Simulation summary

rhombohedral Sb2Te3, Cu in an interstitial position, chemical potentials referenced to the elemental phases
functional: hybrid DFT (HSE06)
remark: an unsure finite-size correction; a lower state may be missing; not checked against measurements
energy of formation for net charge +1 with the electron chemical potential at the VBM: 0.19 eV

AlGa7As8 in F-43m, Al-site Na, chemically ordered alloy, growth conditions giving the lowest formation energy, Δμ(Na) = -0.85 eV, Δμ(Al) = -1.07 eV with respect to elemental Na and Al
functional: r2SCAN with HSE06 band edges
remark: not checked against measurements
energy of formation for net charge 0 with the electron chemical potential at the VBM: 3.01 eV
energy of formation for net charge -1 with the electron chemical potential at the VBM: 3.30 eV
energy of formation for net charge -2 with the electron chemical potential at the VBM: 3.77 eV
formation energy with the Fermi level at midgap: 2.28 eV

ZnMgSe2 in P-4m2, Ni in an interstitial position, ordered phase of the alloy, optimal growth conditions for incorporation, Ni chemical potential 0 eV relative to its elemental reference
functional: r2SCAN+rVV10 with HSE06 band edges
remark: a lower state may be missing; not checked against measurements
energy of formation for net charge +2 with the electron chemical potential at the VBM: -0.37 eV
energy of formation for net charge +1 with the electron chemical potential at the VBM: 0.21 eV
energy of formation for net charge 0 with the electron chemical potential at the VBM: 1.93 eV
formation energy with the Fermi level at midgap: 1.69 eV

ceria (CeO2) in Fm-3m, Be on Ce's site, in the growth that favours it most, with chemical potentials relative to the elements of -4.85 eV for Be and -8.97 eV for Ce
functional: r2SCAN with HSE06 band edges
remark: not checked against measurements
energy of formation for net charge +4 with the electron chemical potential at the VBM: 0.01 eV
energy of formation for net charge +3 with the electron chemical potential at the VBM: 0.83 eV
energy of formation for net charge +2 with the electron chemical potential at the VBM: 1.75 eV
energy of formation for net charge +1 with the electron chemical potential at the VBM: 3.73 eV
energy of formation for net charge 0 with the electron chemical potential at the VBM: 5.16 eV
energy of formation for net charge -1 with the electron chemical potential at the VBM: 7.25 eV

C-type Dy2O3, K in an interstitial position, best-case growth conditions for incorporation, μ_K = 0 eV with the elemental standard state as zero
functional: r2SCAN with HSE06 band edges
remark: a lower state may be missing; the guest's 4f shell is frozen; not checked against measurements
energy of formation for net charge +1 with the electron chemical potential at the VBM: -0.61 eV
energy of formation for net charge -1 with the electron chemical potential at the VBM: 9.35 eV
formation energy with the Fermi level at midgap: 2.12 eV

cubic BAs, B-site Mn, under the most favourable growth conditions for the dopant, Δμ_Mn = -1.03 eV and Δμ_B = -0.24 eV relative to the elemental phases
functional: r2SCAN with HSE06 band edges
remark: not checked against measurements
energy of formation for net charge +2 with the electron chemical potential at the VBM: 3.55 eV
energy of formation for net charge +1 with the electron chemical potential at the VBM: 2.80 eV
energy of formation for net charge 0 with the electron chemical potential at the VBM: 3.16 eV
energy of formation for net charge -1 with the electron chemical potential at the VBM: 4.12 eV
energy of formation for net charge -2 with the electron chemical potential at the VBM: 6.75 eV
formation energy with the Fermi level at midgap: 3.16 eV

cubic Sc2O3 in Ia-3, Sc-site Ni, 8a site, 6-fold coordinated by O, average neighbour distance 2.12 Å, at the chemical potentials giving the lowest formation energy, μ_Ni = -1.31 eV and μ_Sc = -8.01 eV referenced to the elements
functional: r2SCAN with HSE06 band edges
remark: not checked against measurements
energy of formation for net charge +1 with the electron chemical potential at the VBM: -0.59 eV
energy of formation for net charge 0 with the electron chemical potential at the VBM: 1.13 eV
energy of formation for net charge -1 with the electron chemical potential at the VBM: 3.09 eV
energy of formation for net charge -2 with the electron chemical potential at the VBM: 8.44 eV
energy of formation for net charge -3 with the electron chemical potential at the VBM: 13.65 eV
formation energy with the Fermi level at midgap: 0.24 eV

HfO2 in P42/nmc, Ni on Hf's site, in the growth that favours it most, with chemical potentials relative to the elements of -1.31 eV for Ni and -9.07 eV for Hf
functional: r2SCAN with HSE06 band edges
remark: an unsure finite-size correction; not checked against measurements
energy of formation for net charge +6 with the electron chemical potential at the VBM: -6.19 eV

1T-HfS2 in P-3m1, Bi on S's site, with the pure elements as reservoirs
functional: hybrid DFT (HSE06)
remark: not checked against measurements
energy of formation for net charge -1 with the electron chemical potential at the VBM: 5.28 eV

AlInP2 in P-4m2, Ru in an interstitial position, chemical potentials referenced to the elemental phases
functional: hybrid DFT (HSE06)
remark: a lower state may be missing; a hybrid suits this metal reservoir poorly; not checked against measurements
energy of formation for net charge -2 with the electron chemical potential at the VBM: 6.25 eV

AlGa3P4 in P-43m, Al-site Hf, chemically ordered alloy, growth conditions giving the lowest formation energy, Δμ(Hf) = -2.71 eV, Δμ(Al) = -1.33 eV with respect to elemental Hf and Al
functional: r2SCAN with HSE06 band edges
remark: the defect may not keep this charge in a larger cell; not checked against measurements
energy of formation for net charge -2 with the electron chemical potential at the VBM: 7.80 eV

zircon-type ZrSiO4, Au in an interstitial position, chemical potentials referenced to the elemental phases
functional: hybrid DFT (HSE06)
remark: a lower state may be missing; the guest may have taken a host atom's site; not checked against measurements
energy of formation for net charge -1 with the electron chemical potential at the VBM: 12.10 eV

Zn3MgSe4 in P-43m, Ti in an interstitial position, ordered phase of the alloy, optimal growth conditions for incorporation, Ti chemical potential -0.95 eV relative to its elemental reference
functional: r2SCAN with HSE06 band edges
remark: a lower state may be missing; an unsure finite-size correction; not checked against measurements
energy of formation for net charge +4 with the electron chemical potential at the VBM: -1.42 eV
energy of formation for net charge +3 with the electron chemical potential at the VBM: -1.16 eV

rock-salt PbSe in Fm-3m, interstitial Ti, in the growth that favours it most, with chemical potentials relative to the elements of -1.45 eV for Ti
functional: r2SCAN+rVV10 with HSE06 band edges
remark: a lower state may be missing; not checked against measurements
energy of formation for net charge +4 with the electron chemical potential at the VBM: -0.22 eV
energy of formation for net charge +3 with the electron chemical potential at the VBM: 0.32 eV
energy of formation for net charge +2 with the electron chemical potential at the VBM: 1.03 eV
formation energy with the Fermi level at midgap: 1.22 eV

rhombohedral TiBaO3, Ru in an interstitial position, chemical potentials referenced to the elemental phases
functional: hybrid DFT (HSE06)
remark: not converged with the cell's size; a lower state may be missing; an unsure finite-size correction; a hybrid suits this metal reservoir poorly; not checked against measurements
energy of formation for net charge +6 with the electron chemical potential at the VBM: -3.56 eV

zinc-blende GaP in F-43m, I on P's site, in the growth that favours it most, with chemical potentials relative to the elements of -1.06 eV for I and -1.05 eV for P
functional: r2SCAN with HSE06 band edges
remark: not converged with the cell's size; not checked against measurements
energy of formation for net charge +2 with the electron chemical potential at the VBM: 0.35 eV
energy of formation for net charge +1 with the electron chemical potential at the VBM: 2.02 eV
energy of formation for net charge 0 with the electron chemical potential at the VBM: 3.77 eV
formation energy with the Fermi level at midgap: 2.61 eV